{"formula": "(10-10)-oriented AsCrPd surface", "sg": "P-62m, hexagonal", "case": "11.2 Å thick film", "xc": "PBEsol+DMFT", "theoretical band gap [eV]": 0.0}
{"formula": "AgCo6Cu7", "sg": "Amm2, orthorhombic", "xc": "DFT (LDA)", "density of states N(E) averaged over approximately E_F ± 0.4 eV [states/eV per atom]": 0.850, "near-E_F spin polarization [%]": -50.51, "maximum site-projected spin moment [μ_B]": 1.515}
{"formula": "LaFI2", "case": "Bi substituting for La in a sheet, 1 in 9", "xc": "DFT-r2SCAN", "electron affinity [eV]": 3.7}
{"formula": "(010)-oriented AsBa2HgSb surface", "sg": "P21/m, monoclinic", "case": "9.4 Å thick film", "xc": "DFT-HSE06", "specific surface energy [J/m²]": 0.6}
{"formula": "Nb3Pt2Ti4", "case": "(10-10) film, thickness: approx. 8 Å, indexing: ordered cell", "xc": "DFT-PBEsol", "density of states N(E) averaged over approximately E_F ± 0.2 eV [states/eV per atom]": 0.946}
{"formula": "(100)-oriented Ca2CuPd2 surface", "sg": "Immm, orthorhombic", "case": "8.5 Å thick film", "xc": "DFT-HSE06", "theoretical band gap [eV]": 0.0}
{"formula": "RhSr2", "case": "(111) film, ~8 Å thick, outermost Sr replaced by Na", "xc": "DFT-r2SCAN", "electron affinity [eV]": 2.4}
{"formula": "As2Be2LiNa", "sg": "P-3m1, trigonal", "case": "neutral vacant Na site (Va(Na)), 54-atom host supercell", "xc": "DFT-r2SCAN", "average outward displacement of the defect's nearest neighbors [angstrom]": 0.005, "largest displacement of a host atom [angstrom]": 0.071}
{"formula": "AgLaPb", "sg": "P63mc, hexagonal", "xc": "DFT-PBEsol", "heat of formation [eV atom⁻¹]": -0.5}
{"formula": "Au3Cu2Zr3", "sg": "P-62m, hexagonal", "case": "substitutional Sc on the Zr site (Sc(Zr)), substituted fraction x = 1/9", "xc": "r²SCAN+SOC", "density of states N(E) averaged over approximately E_F ± 0.4 eV [states/eV per atom]": 0.787}
{"formula": "Al4As3Sb", "sg": "I-42m", "case": "Se substituting for Sb, 1 in 4", "xc": "PET-OMat-S (machine-learned potential)", "energy of substitution [eV]": -0.9}
{"formula": "Co4RhTa", "sg": "F-43m, cubic", "case": "substitutional Hf on the Ta site (Hf(Ta)), substituted fraction x = 1/4", "xc": "PBEsol+DMFT", "largest screened d-shell local moment in the paramagnetic phase [μ_B]": 0.628, "largest instantaneous d-shell magnetic moment [μ_B]": 1.556}
{"formula": "K6O2Se", "sg": "P-31m", "xc": "MACE-MPA-0 (machine-learned potential)", "softest optical mode frequency at q = 0 (negative if unstable) [cm-1]": 38.33}
{"formula": "Hg3S2Se", "sg": "Cc", "case": "(010) surface, 19.0 Å film", "xc": "rMS-RPBEl", "ionisation energy [eV]": 5.3}
{"formula": "CoCu4Zr", "sg": "F-43m, cubic", "case": "neutral antisite Zr on the Co sublattice (Zr(Co)), 24-atom host supercell", "xc": "PBEsol+DMFT", "largest screened d-shell local moment in the paramagnetic phase [μ_B]": 0.626, "largest instantaneous d-shell magnetic moment [μ_B]": 1.535}
{"formula": "hexagonal U2RhSi3", "sg": "P6/mmm", "case": "neutral Rh-on-U antisite (next to 12 Si), 36-atom supercell", "xc": "HSE12", "density of states N(E) averaged over approximately E_F ± 0.4 eV [states/eV per atom]": 0.415, "near-E_F spin polarization [%]": 4.73, "total spin moment m_s of the cell [μ_B]": 23.89, "maximum site-projected spin moment [μ_B]": 2.157}
{"formula": "Al6N4PSb", "sg": "Cm, monoclinic", "case": "neutral vacant N site (Va(N)) (site 3 of 4), vs. pure elements, 24 atoms/cell", "xc": "mBEEF", "remark": "doubtful: it includes the strain energy of another functional's geometry", "energy of formation [eV]": 2.7}
{"formula": "rock-salt PbSe", "sg": "Fm-3m, cubic", "case": "substitutional Mg on the Pb site (Mg(Pb)), substituted fraction x = 1/16", "xc": "WC", "theoretical max. energy gap near E_F [eV]": 0.374, "theoretical energy gap between occupied and unoccupied states [eV]": 0.374, "measured": "undoped PbSe (Fm-3m): band gap 0.27 eV (approximate)"}
{"formula": "(001)-oriented AgRu5Y6 surface", "sg": "Immm, orthorhombic", "case": "21.5 Å thick film", "xc": "WC", "remark": "doubtful: it includes the strain energy of another functional's geometry", "specific surface energy [J/m²]": 1.9}
{"formula": "(101)-oriented Fe2P2Sr surface", "sg": "I4/mmm, tetragonal", "case": "3.6 Å thick film", "xc": "DFT (LDA)", "density of states N(E) averaged over approximately E_F ± 0.2 eV [states/eV per atom]": 0.891, "near-E_F spin polarization [%]": -71.38, "maximum site-projected spin moment [μ_B]": 1.697}
{"formula": "Hf4N2SZn", "sg": "P-6m2, hexagonal", "xc": "MGGAC", "density of states N(E) averaged over approximately E_F ± 0.4 eV [states/eV per atom]": 0.285}
{"formula": "Hf2SnSb3", "sg": "P-4m2", "case": "neutral Sb vacancy (5-fold site), 24-atom cell", "xc": "HSE12s", "density of states N(E) averaged over approximately E_F ± 0.4 eV [states/eV per atom]": 0.278}
{"formula": "BiSb2GaTe6", "sg": "Cm", "case": "neutral Sb vacancy (site 2 of 2), 30-atom cell, from the pure elements", "xc": "r²SCAN+rVV10", "remark": "doubtful: it includes the strain energy of another functional's geometry", "energy of formation [eV]": 1.8}
{"formula": "Ni2PtF8", "sg": "C2/m", "case": "(001) surface, 8.3 Å film", "xc": "r²SCAN+rVV10", "remark": "not the ground state", "ionisation energy [eV]": 7.3}